Within r2SCAN+rVV10, atomic S adsorbed on clean Ge(100)-p(2×2) with buckled dimers (surface coverage 0.78 /nm²) is found to have a shortest bond length between an S atom of the adsorbate and an Ge atom of the surface of 2.25 Å.